Simulation summary

| Compound | Space group | System | Method | Remark | Result |
|---|---|---|---|---|---|
| Ba3ZrTi2O9 | Amm2 | -3% uniaxial strain parallel to [100] | rigid-ion Morse (force field) | doubtful | strain energy 9.268 meV per atom; axial stress under uniaxial loading (tensile positive) -7.677 GPa |
| InSe | - | sheet, +0.75% biaxial strain in its plane | PET-OMAD-S (machine-learned potential) | - | strain energy 0.798 meV per atom; mean in-plane 2D stress (positive = tensile) 0.482 N/m |
| CrFeO3 | R-3 | +1.2% uniaxial strain parallel to [0001] | MACE-MPA-0 (machine-learned potential) | - | strain energy 0.691 meV per atom; axial stress under uniaxial loading (tensile positive) 1.788 GPa |
| Cs4HfSnCl12 | R-3m | +1.5% biaxial strain in the (10-10) plane | GGA-PBEsol | - | strain energy 0.624 meV per atom; mean in-plane normal stress in the tension-positive convention 0.295 GPa |